freestanding 2H-WSe₂ (monolayer, 4% biaxial tensile strain) with one adsorbed Ni atom was studied in rev-vdW-DF2 (remark: the same atoms are lower as another defect; not checked against measurements), where its uncharged-defect formation energy (μ_Ni from bulk fcc Ni) equals 1.88 eV.
NH3 adsorbed on Mo(321) precovered with 7.2 Cl per nm² (1.11 nm² cell) was studied in rev-vdW-DF2, where its d(N_ads–Mo_surf), shortest equals 2.29 Å and its N–H bond length in the adsorbate equals 1.03 Å.
cadmium(II) telluride (#216) ((110) biaxial tension, equal in-plane strains, zero out-of-plane normal stress) was studied in r2SCAN, where its stiffness of the softest long-wavelength acoustic mode at 8% biaxial strain equals 4.5 GPa and its stiffness of the softest long-wavelength acoustic mode at 10% biaxial strain equals 3.8 GPa.
Within r2SCAN, Fe at the coincidence interface between Ru(0001) and β-Si₃N₄(0001) (one impurity atom per 1.58 nm², near-coincidence match of 25:3 surface cells, in-plane rotation 30°, misfit accommodated by straining Si₃N₄ 2.6% and 2.6%) (remark: this method missed its lab check; an idealized interface, with no sites tried inside the Si3N4; the fracture surfaces are metastable) is found to have an effect of solute on work of separation, per solute atom, Rice-Wang (positive = cohesion-enhancing, negative = embrittling), Ru-side fracture surface carrying the solute of 0.07 eV and a W_sep(segregated) − W_sep(clean), solute on the Ru free surface of 0.01 J/m².
Within transition-state theory on r²SCAN+rVV10, the reaction O-H* + Ti(NMe2)4 → O-Ti(NMe2)3* + HNMe2 (first ligand exchange) on 4H-SiC(0001) saturated with OH, one on every outermost Si atom (surface cell area 0.98 nm²) (remark: this method missed its lab check on barriers; on the hexagonally stacked one of this polytype's two terraces) is found to have a log k (base 10, s⁻¹) referenced to the adsorbed state, T = 100 °C of 11.0, a log k (base 10, s⁻¹) referenced to the adsorbed state, T = 200 °C of 11.3, a log k (base 10, s⁻¹) referenced to the adsorbed state, T = 300 °C of 11.4 and a log k (base 10, s⁻¹) referenced to the adsorbed state, T = 400 °C of 11.6.
Within RPBE on rescaled r²SCAN geometries, one additional B atom incorporated in an amorphous Ti₃₅Si₂₂N₄₃ matrix (in one cell, at the most stable site, with nearby atoms N 1.46, Ti 2.08, Ti 2.37, Ti 2.47 Å away, without zero-point energy) (remark: not checked against measurements; a most stable site has a host atom moved to another place, and a lower one may have been missed; a learned potential made the glass) is found to have a minimum solution energy over sites, per atom, relative to α-rhombohedral B of -0.09 eV.
The reaction O-SiCl3* + H2O2 → O-SiCl2(OOH)* + HCl (co-reactant's ligand exchange; following O-H* + SiCl4 → O-SiCl3* + HCl; the grafted Si is bonded to one O of the surface) on α-cristobalite SiO₂(101) with a single-silanol surface concentration of 4.9 × 10¹⁴ cm⁻² (1.63 nm² surface cell) was studied in transition-state theory on r²SCAN+rVV10 (remark: this method missed its lab check on barriers), where its decadic logarithm of the unimolecular rate constant (s⁻¹) for reaction of the adsorbed complex at 300 °C equals 4.0 and its decadic logarithm of the unimolecular rate constant (s⁻¹) for reaction of the adsorbed complex at 400 °C equals 5.0.
outward O diffusion at Pd(111) (subsurface (up to 2.15 Å deep) → surface, most stable site of each, for the weakest-bound O at 15.1 atoms/nm² (9/cell), others still adsorbed) was studied in RPBE on rescaled rev-vdW-DF2 geometries (remark: not checked against measurements; a host atom moved far off its site; metastable, as a structure with a displaced host atom lies over 1 eV lower; the highest saddle may be that of a move along the surface; the saddle leads to a state with a displaced host atom; not the effective barrier, as the route passes a lower minimum that would trap the atom), where its E_TS − E_IS without zero-point energy equals 1.39 eV.
Within HSE06 ΔSCF on r²SCAN geometries, a Ga atom (neighbours O at 1.83, 1.89 and 1.90 Å; H at 1.57 Å; nearest metal Ga at 3.12 Å; 1.57 Å from the defect) at interstitial H (charge -1; as H on metal; nearest metals Ga at 1.6 Å, Ga at 2.2 Å, Ga at 2.6 Å, In at 2.8 Å and Ga at 3.1 Å) in amorphous In-Ga oxide (In:Ga = 1:2) (remark: not checked against measurements; a learned potential made the glass; usually not the lowest form at this charge; without the cell's charged background, about 0.2 eV higher per unit of positive charge) is found to have a Ga 2p core-level shift (CLS) from the mean Ga binding energy in the pristine film of -0.58 eV.
Within r²SCAN+rVV10, Al-substituted Pbca Hf₀.₅Zr₀.₅O₂ (antipolar orthorhombic), Al/(all cations) = 12.5%, compensating O vacancy site fraction = 3.12% (coherent with the (001) plane of the polar phase at -2% biaxial strain, in its own most stable orientation, one SQS supercell (Hf₁₄Zr₁₄Al₄O₆₂)) is found to have an effective number of nearest neighbors of O of 3.3 and a d_mean(O), bond length of 2.097 Å.
Within r²SCAN+rVV10, AlN(0001) with three F for every four top Al atoms, after adsorption of 2.0 HF per nm² (surface unit cell of 1.00 nm²) (remark: a rebuilt layer, which a real surface needn't reach; from a provisional projection; the polar slab has an unscreened field) is found to have a mean ICOHP per F-Al bond, added F with 1 Al neighbors of -7.54 eV and a mean fluorine–aluminum bond order (ICOBI) for added fluorine bound to 1 Al of 0.59.
Within HSE06 on r²SCAN+rVV10 geometries, Ga-substituted polar orthorhombic Hf₀.₅Zr₀.₅O₂ with Ga on 12.5% of cation sites and 3.12% of the O sites vacant to compensate it ((111) film biaxially strained by +2%, one Hf₁₄Zr₁₄Ga₄O₆₂ SQS, P reversal in 32 f.u., lowest path found, path unconstrained) (remark: not checked against measurements; the polar phase is strongly distorted) is found to have a ferroelectric switching barrier of 66.1 meV per formula unit.